Calculations on Cu substituting for Zn in C15 HfZn2 [Fd-3m] (6.25% Cu) with r²SCAN yield a lattice parameter a of 7.269 Å, an avg. dopant–NN distance (6 neighbors) of 2.538 Å and a change in average atomic volume of -0.537 %.
With PBE+D3(BJ), we obtain for monoclinic W₂MoS₄Se₂ [Cm] a lattice parameter a of 12.43 Å, a cell length b of 3.197 Å, a c lattice constant of 9.626 Å, a calculated density of 7.633 g/cm^3, a mean NN distance of 2.429 Å and a conventional-cell β of 121.5 deg.